{"formula": "reaction Ru(chd)* → Ru(cyclo[CH2CHCHCHCHCH])* + H* on Ru(0001)", "case": "chd: 1,3-cyclohexadiene", "xc": "harmonic transition-state theory on r2SCAN+rVV10//rev-vdW-DF2", "remark": "the same calculation in rev-vdW-DF2 missed its lab check on barriers; the barrier may be too low, as DFT didn't follow the whole path", "log10 of the forward rate constant in s⁻¹ (200 °C)": 8.2, "log10 of the forward rate constant in s⁻¹ (300 °C)": 9.1, "log10 of the forward rate constant in s⁻¹ (400 °C)": 9.7, "log10 of the backward rate constant in s⁻¹ (300 °C, per site at unit coverages)": 3.5}
{"formula": "V_O near the Si₂N₂O/Si(001) interface", "case": "d = 1.8 Å from interface 2 into a-Si₂N₂O, local coordination 2 × Si", "xc": "hybrid DFT (HSE06)", "remark": "one site in one model; a lower state of another sort isn't counted; this method missed its lab check", "transition level above valence band of Si (+2/+1) [eV]": 0.03, "transition level below conduction band of Si (+2/+1) [eV]": 1.09, "transition level above valence band of amorphous Si2N2O (+2/+1) [eV]": 1.75, "transition level below conduction band of amorphous Si2N2O (+2/+1) [eV]": 3.26, "transition level above valence band of Si (+1/0) [eV]": 0.56, "transition level below conduction band of Si (+1/0) [eV]": 0.56}
{"formula": "rutile TiO₂ with 1 Ba_Ti and 2 H_i per 16-f.u. cell", "case": "minimum-energy configuration among those tried, relaxed to σ = 0, SG P1, ideal rutile axes a ≤ b, one domain, 0 K, constant strain", "xc": "r2SCAN+rVV10 with PBEsol's Born charges and ε∞", "remark": "this method missed its lab check; the rutile cell is partly reconstructed; the rutile cell can't hold a distortion that may lower it; the cell is polar, so this may be a frozen ferroelectric's response; undoped rutile TiO2 comes out much too soft", "lowest principal static permittivity": 49.3, "middle principal static permittivity": 105, "highest principal static permittivity": 160}
{"formula": "reduced-density amorphous InGaZnO₄ (ρ = 5.24 g cm⁻³)", "case": "O atom (bonded to 2 In and 2 Zn; 3.52 Å from the defect) at an O vacancy (charge +2; the missing O was bonded to 1 In, 2 Ga and 1 Zn; nearest metals Ga at 1.9 Å, Ga at 2.0 Å, Zn at 2.1 Å, In at 2.5 Å and Zn at 3.7 Å)", "xc": "HSE06 on r2SCAN geometries", "remark": "such values missed their lab check; a learned potential made the glass; includes a lasting rearrangement of the glass", "quadrupole coupling C_Q of ¹⁷O [MHz]": -4.32}
{"formula": "zinc-blende AlP", "case": "Si(Al), charge state +1, free-carrier scattering neglected, defect concentration 1 × 10²⁰ cm⁻³", "xc": "r2SCAN + T-matrix and Boltzmann transport", "remark": "this method missed its lab check on dopants that give free carriers", "mean phonon-defect scattering rate from the mass change alone (1 THz) [ns⁻¹]": 5.6e-05, "mean phonon-defect scattering rate from the mass change alone (1.5 THz) [ns⁻¹]": 0.00032, "mean phonon-defect scattering rate from the mass change alone (2 THz) [ns⁻¹]": 0.0012, "mean phonon-defect scattering rate from the mass change alone (3 THz) [ns⁻¹]": 0.010, "mean phonon-defect scattering rate from the mass change alone (4 THz) [ns⁻¹]": 0.061, "mean phonon-defect scattering rate from the mass change alone (6 THz) [ns⁻¹]": 0.10}
{"formula": "regular Si-Si bond near the SiO₂/Si₀.₅Ge₀.₅(001) interface with Si₀.₅Ge₀.₅ strained to Si", "case": "1.6 Å into the Si0.5Ge0.5 from interface 1, total charge 0, reaction: among the atoms of Si-Si + H2O, a step that breaks Si-Si and O-H and forms Si-O, Si-H and Si-O", "xc": "RPBE", "remark": "one path at one site in one model; a more direct path may be much lower; not checked against measurements", "forward barrier [eV]": 2.32, "reverse barrier [eV]": 1.88}
{"formula": "reaction CH₄* → CH₃* + H* on Ru/Si-terminated CsCl-type RuSi(110)", "xc": "RPBE//rev-vdW-DF2", "remark": "not checked against measurements", "reaction energy (each species adsorbed separately) [eV]": 0.87}
{"formula": "pristine (001) facet of monoclinic-phase WO₃", "case": "ordered monolayer of the sulfonic acid C6H6O3S (R-SO3H → RSO3* + H*, R = phenyl, H* on a surface anion), 1.84 molecules/nm², 1 per cell", "xc": "rev-vdW-DF2", "remark": "this kind of calculation missed its lab check; protons moved, so the layer isn't quite the equation's product", "monolayer thickness (from the uncoated surface's top atom to the molecules', not counting H) [Å]": 3.5}
{"formula": "clean molybdenum (110) surface", "case": "ordered monolayer of the sulfonic acid C4H10O3S (R-SO3H → RSO3* + ½ H2, R = butyl), 4.77 molecules/nm², 1 per cell", "xc": "r2SCAN+rVV10 on rev-vdW-DF2 geometries", "remark": "not checked against measurements", "reaction energy per molecule (from the uncoated surface and the gas, negative if favourable) [eV]": -3.02, "work function of the uncoated surface [eV]": 4.76}
{"formula": "pristine Cu(111)", "case": "reaction [C6H4N3]* + HfCp(NMe2)3 → NMe2* + [C6H4N3]Hf(C5H5)(NMe2)2* (HfCp(NMe2)3 = (cyclopentadienyl)tris(dimethylamido)hafnium) at a full inhibitor layer of benzotriazole (bound by benzotriazole → C6H4N3* + ½ H2; 4.7 per nm²), less one molecule per cell,, supercell area of 1.48 nm²", "xc": "r2SCAN+rVV10", "remark": "not checked against measurements; a higher saddle may lie on the way; a surface atom is drawn up, over an unknown barrier; from a constrained structure, not a true saddle", "transition-state energy (relative to the separated reactants) [eV]": 1.71, "activation barrier (from the adsorbed state) [eV]": 2.55}
{"formula": "added Ru atom in a-Ru₅₀Zr₅₀", "case": "relaxed from the largest voids, site-averaged", "xc": "RPBE on r2SCAN geometries", "remark": "the same calculation in r2SCAN missed its lab check; a learned potential made the glass; single hops understate the barrier to diffusion", "barrier of the easiest single hop [eV]": 1.07}
{"formula": "elementary step SiBrI* → SiBr* + I* over the silicon-terminated (021) facet of C49-phase TiSi₂ (axis convention a < c < b)", "xc": "harmonic transition-state theory on RPBE//rev-vdW-DF2", "remark": "the saddle has no imaginary mode on a rigid slab", "log10 of the forward rate constant in s⁻¹ (200 °C)": 12.0, "log10 of the forward rate constant in s⁻¹ (300 °C)": 12.0, "log10 of the forward rate constant in s⁻¹ (400 °C)": 12.1, "log10 of the backward rate constant in s⁻¹ (300 °C, per site at unit coverages)": 3.6}
{"formula": "a-In–Ga–Zn–O with cation ratio In:Ga:Zn = 1:2:1", "case": "Zn atom (neighbours O at 1.88, 1.92 and 2.00 Å; nearest metal Ga at 3.10 Å; 2.35 Å from the defect) at an O vacancy (charge +1; the missing O was bonded to 1 In, 1 Ga and 1 Zn; nearest metals Ga at 1.9 Å, Zn at 2.3 Å, In at 2.5 Å, Ga at 3.2 Å and Zn at 3.2 Å)", "xc": "LAK on r2SCAN geometries", "remark": "a learned potential made the glass; this form is never the stable one in HSE06", "net s spin on the atom (in its PAW sphere) [electrons]": 0.001, "net p spin on the atom (in its PAW sphere) [electrons]": 0.002, "net d spin on the atom (in its PAW sphere) [electrons]": 0.007}
{"formula": "silicon (100) surface, 2×1 dimer reconstruction, with one hydrogen atom on each dimer atom", "case": "reaction Si-H* + Ru(dmpd)2 → Si-Ru(dmpd)* + Hdmpd (with further changes of bonds; Ru(dmpd)2 = bis(2,4-dimethylpentadienyl)ruthenium), supercell area of 1.18 nm²", "xc": "optB88-vdW//r2SCAN+rVV10", "remark": "not checked against measurements", "reaction energy (from the separated reactants to the adsorbed products) [eV]": -0.74}
{"formula": "clean MgO(100) surface with an adsorbed Cu_4 cluster", "case": "unreacted adsorbed state", "xc": "r2SCAN+rVV10", "remark": "this method missed its lab check; the flat form isn't level", "energy of the heaped or upright form less the flat-lying form [eV]": -0.14}
{"formula": "ullmannite-type PdSbSe", "case": "r2SCAN-optimized geometry", "xc": "PBEsol + Boltzmann transport with a constant mean free path", "remark": "not checked against measurements", "transverse orbital magnetoresistance Δρ/ρ (averaged over three axes, with field times mean free path at 100 T nm) [%]": 1.8, "transverse orbital magnetoresistance Δρ/ρ (averaged over three axes, with field times mean free path at 1000 T nm) [%]": 59, "longitudinal orbital magnetoresistance Δρ/ρ (averaged over three axes, with field times mean free path at 100 T nm) [%]": 0.84, "longitudinal orbital magnetoresistance Δρ/ρ (averaged over three axes, with field times mean free path at 1000 T nm) [%]": 24}
{"formula": "*CHNH₂ → *CNH₂ + *H on the Al/Ir-terminated IrAl(110) facet", "xc": "harmonic transition-state theory on RPBE//rev-vdW-DF2", "log10 of the forward rate constant in s⁻¹ (200 °C)": 3.5, "log10 of the forward rate constant in s⁻¹ (300 °C)": 5.1, "log10 of the forward rate constant in s⁻¹ (400 °C)": 6.3, "log10 of the backward rate constant in s⁻¹ (300 °C, per site at unit coverages)": 1.2}
{"formula": "β-Si₃N₄ (0001) facet functionalized with NH₂ at 6.0/nm² and NH at 6.0/nm²", "case": "C atom (in C7H13HfN2; bonded to H, 2 C and Hf; one of 5 alike) of the adsorbed product of the step N-Hf(C5H5)(NMe2)2* + NH3 → N-Hf(C5H5)(NH2)(NMe2)* + HNMe2 (earlier: HfCp(NMe2)3 binds at N-H and loses NMe2 as HNMe2), areal coverage of 0.67 per square nanometer", "xc": "PBEsol ΔSCF on r2SCAN+rVV10 geometries", "remark": "not checked against measurements; the product may have lower forms", "core-level C 1s binding-energy shift (relative to C bonded to H, 2 C and Hf in gaseous HfCp(NMe2)3) [eV]": -0.95}
{"formula": "clean (1̄11) facet of m-HfO₂", "case": "reaction Hf(acac)3* + Hacac(g) → Hf(acac)4* + H* (on O) at a top Hf atom (originally bonded to 6 O), cell area 1.31 nm²", "xc": "rev-vdW-DF2//r2SCAN+rVV10", "remark": "not checked against measurements; a state may be metastable; crowded by its periodic images", "reaction energy of the ligand's uptake [eV]": -0.50}
{"formula": "tetragonal HfO₂ (P42/nmc) whose cation sites are 3.12% La and 3.12% Gd and whose O sites are 1.56% vacant for charge compensation", "case": "fully relaxed Hf₃₀LaGdO₆₃ supercell, one special quasi-random structure", "xc": "r2SCAN+rVV10", "remark": "the tetragonal cell is distorted, and is tetragonal only on average", "effective coordination number of La": 7.9, "mean bond length of La [Å]": 2.484, "effective coordination number of Hf": 6.6, "mean bond length of Hf [Å]": 2.132, "effective coordination number of Gd": 7.9, "mean bond length of Gd [Å]": 2.340}
{"formula": "Pca2_1 Hf₀.₅Zr₀.₅O₂:(Gd,Ti) with 6.25% Gd and 3.12% Ti on the cation sublattice and 1.56% charge-compensating V_O on the O sublattice", "case": "no applied stress, one quasirandom Zr₁₅Hf₁₄Gd₂TiO₆₃ supercell, lowest-energy route found for polarity inversion of 32 f.u., path unconstrained", "xc": "DFT (PBEsol)", "remark": "not checked against measurements", "switching barrier [meV per formula unit]": 22.8}
{"formula": "O-vacancy defect near the interface of an amorphous SiO₂ film on amorphous InGaZnO₄ (model #2)", "case": "6.4 Å into the amorphous InGaZnO4 from interface 2, total charge +1, reaction: H in the O vacancy → the vacancy + H on a nearby anion", "xc": "HISS + transition-state theory with a kT/h prefactor", "remark": "one path at one site in one model; not checked against measurements", "log10 of the zero-point-corrected forward rate per second (at 125 °C)": -14.3, "log10 of the zero-point-corrected forward rate per second (at 400 °C)": -2.9, "log10 of the zero-point-corrected reverse rate per second (at 125 °C)": -4.8, "log10 of the zero-point-corrected reverse rate per second (at 400 °C)": 2.6}
{"formula": "SiHCl* dissociation to SiCl* + H* at the (110) surface of tungsten", "xc": "harmonic transition-state theory on r2SCAN+rVV10//rev-vdW-DF2", "remark": "the same calculation in rev-vdW-DF2 missed its lab check on barriers", "log10 of the forward rate constant in s⁻¹ (200 °C)": 13.0, "log10 of the forward rate constant in s⁻¹ (300 °C)": 13.1, "log10 of the forward rate constant in s⁻¹ (400 °C)": 13.1, "log10 of the backward rate constant in s⁻¹ (300 °C, per site at unit coverages)": 8.3}
{"formula": "a-In–Ga–Zn–O with cation ratio In:Ga:Zn = 1:3:2", "case": "O atom (bonded to 1 Ga and 4 Zn; to 4 Zn without the defect; 3.57 Å from the defect) at interstitial H (charge -1; as H on metal; nearest metals Zn at 1.6 Å, Ga at 2.2 Å, Zn at 2.7 Å, Ga at 2.9 Å and In at 3.0 Å)", "xc": "DFT (r2SCAN)", "remark": "not checked against measurements; a learned potential made the glass; usually not the lowest form at this charge; without the cell's charged background, about 0.2 eV higher per unit of positive charge; with the core hole its sign may differ", "initial-state O 1s binding-energy shift (relative to its element's mean in the defect-free film) [eV]": -0.57, "initial-state O 1s binding-energy shift (relative to the same atom without the defect) [eV]": 0.09}
{"formula": "bcc Mo(211) under a thin melt-quenched TiN layer", "case": "layer of 44 atoms per nm², mean of 2 samples, 146 Å² surface cell", "xc": "DFT (r2SCAN)", "remark": "not checked against measurements; a learned potential made the layer; so thin a layer can crystallize, which makes the result depend on the cell", "fraction of reflected electrons that keep their in-plane wavevector": 0.31, "fraction of electrons reflected into another band": 0.43}
{"formula": "zinc-blende GeSi", "case": "substitutional vanadium impurity at the Ge site, ordered model, q = -1, spin moment 2 μB, without phonon-carrier scattering, n_def = 1×10²⁰ cm⁻³", "xc": "PBEsol (partly with r2SCAN force constants) + T-matrix and Boltzmann transport", "remark": "the same calculation in r2SCAN missed its lab check on dopants that give free carriers; leaves out scattering by the defect's spin or reorientation; from a small supercell, whose images affect the defect strongly; the real, disordered material conducts heat much less well", "mean phonon-defect scattering rate (0.5 THz) [ns⁻¹]": 0.053, "mean phonon-defect scattering rate (1 THz) [ns⁻¹]": 0.96, "mean phonon-defect scattering rate (1.5 THz) [ns⁻¹]": 6.8, "mean phonon-defect scattering rate (2 THz) [ns⁻¹]": 61, "mean phonon-defect scattering rate (3 THz) [ns⁻¹]": 80, "mean phonon-defect scattering rate (4 THz) [ns⁻¹]": 62}
{"formula": "CHCH₂CHC* dissociation to CCH₂CHC* + H* at the (211) surface of rhodium", "xc": "r2SCAN+rVV10//rev-vdW-DF2", "remark": "not checked against measurements; the slab's lower magnetic state isn't used", "reaction energy (each species adsorbed separately) [eV]": -0.60}
{"formula": "an N vacancy near the interface of Si3N4 on the polar faces of GaN", "case": "6.0 Å into the GaN from interface 2, the N face, (000-1), of GaN against Si3N4, total charge +2, reaction: H in the N vacancy → the vacancy + H on a nearby anion", "xc": "HSE06 + transition-state theory with a kT/h prefactor", "remark": "one path at one site in one model; the products have a lower arrangement; not checked against measurements", "log10 of the zero-point-corrected reverse rate per second (at 125 °C)": 2.9, "log10 of the zero-point-corrected reverse rate per second (at 400 °C)": 7.2}
{"formula": "gallium nitride GaN", "sg": "P6₃mc, no. 186", "case": "ordered alloy with Al substituting for 1 of 6 Ga atoms, wurtzite, charge-neutral Ga₅AlN₆ supercell, space group P31m, uniaxial tension along [0001], other stress components relaxed", "xc": "RPBE", "true tensile stress (at 13.8% tensile strain) [GPa]": 27.3, "true tensile stress (at 15% tensile strain) [GPa]": 25.4}
{"formula": "polar o-phase (Pca21) HfO₂ (001) film with 7 layers of metal ions and vacuum on both sides", "case": "polar along c, both faces bare and identified by their as-cleaved polarity", "xc": "r2SCAN+rVV10", "remark": "this method missed its lab check; the film left that phase as it relaxed, and what it became depends on the search", "change from the bulk in the spacing between cation layers 1 and 2 (counted from the polarization's positive face) [%]": 4.7, "change from the bulk in the spacing between cation layers 2 and 3 (counted from the polarization's positive face) [%]": 4.2, "change from the bulk in the spacing between cation layers 3 and 4 (counted from the polarization's positive face) [%]": 4.1, "change from the bulk in the spacing between cation layers 4 and 5 (counted from the polarization's positive face) [%]": 4.5, "change from the bulk in the spacing between cation layers 5 and 6 (counted from the polarization's positive face) [%]": 4.2, "change from the bulk in the spacing between cation layers 6 and 7 (counted from the polarization's positive face) [%]": 8.4}
{"formula": "Si vacancy on Ni/Si-terminated fluorite NiSi2(110)", "case": "surface reconstruction not considered", "xc": "RPBE + transition-state theory with r2SCAN vibrations", "remark": "the same calculation in r2SCAN missed its lab check on pure metals' adatoms; which defect holds an off-stoichiometry is unsure; this ideal face wouldn't be stable in equilibrium", "log10 of the surface mass-transport diffusivity δD in cm³/s at 100 °C (across [-110], stoichiometric crystal)": -34.4, "log10 of the surface mass-transport diffusivity δD in cm³/s at 300 °C (across [-110], stoichiometric crystal)": -24.9, "log10 of the surface mass-transport diffusivity δD in cm³/s at 400 °C (across [-110], stoichiometric crystal)": -22.2}
{"formula": "intermetallic Al₃Sc", "sg": "Pm3̄m, no. 221", "case": "Mn(Sc)", "xc": "DFT (PBEsol)", "remark": "not checked against measurements", "formation energy relative to that of Mn's most stable site (extreme Al-rich limit, where a native defect costs no energy) [eV]": 0.00, "formation energy relative to that of Mn's most stable site (extreme Sc-rich limit, where a native defect costs no energy) [eV]": 2.15, "formation energy relative to that of Mn's most stable site (chemical potentials midway between their two extremes) [eV]": 0.46}